Simulation summary

[ωB97M-V//ωB97X-D3(BJ)] the gas-phase dissociation WCl5(OtBu)⁺ → WCl4(OtBu)⁺ + Cl (remark: not checked against measurements; the ion is at best metastable): ΔE of dissociation at 0 K = 0.59 eV
[HSE06] α-quartz silicon dioxide, (Na_i–N_O) defect complex, charge-state-specific ground-state geometry (remark: the supercell may bias an open shell's anisotropy; not checked against measurements): gradient of formation energy against tensile biaxial strain, (001) plane, charge +1, p-type limit (EF at VBM) = -83 meV/%, strain sensitivity of the defect formation energy under [100] uniaxial tensile stress, signed minimum over orientations (q = +1, Fermi level at VBM) = -69 meV/%, max. dE_f/dε over orientations (uniaxial stress ∥ [100], tensile ε > 0, q = +1, EF = E_VBM) = -8 meV/%
[HSE06 ΔSCF on r2SCAN+rVV10 geometries] clean α-Al2O3(0001) surface, surface O atom (bonded to 3 Al, and to Ga of the adsorbate; 0.1 Å below the adsorbate-free surface's top heavy atom; one of 3 alike) beside intact adsorbed GaCl3, adsorption density 0.73 nm⁻² (remark: its lab check passed, but had no case like this): BE(O 1s) relative to E_vac of the surface prior to adsorption (single-line experimental calibration) = 536.28 eV, ΔBE(O 1s) vs. the substrate peak = 1.05 eV
[r2SCAN+rVV10] β-Ga2O3(010), bare, reaction H2O → OH* + H* (dissociative adsorption), surface supercell of 1.37 nm² (remark: not checked against measurements): adsorption energy before reaction (negative if bound) = -1.75 eV, reaction energy relative to the separated reactants = -1.85 eV, best-site reaction energy, separated reactants to product (best of the sites found) = -2.69 eV